First-principles data

Within r2SCAN meta-GGA, triclinic Ba8Cu8O19 in P1, triclinic is found to have an atomic volume of 15 Å³/atom.

Within r2SCAN meta-GGA, rhombohedral Lu2MgNi9 in R3m, rhombohedral is found to have a shear modulus G of 71 GPa and a Young's modulus of elasticity of 186 GPa.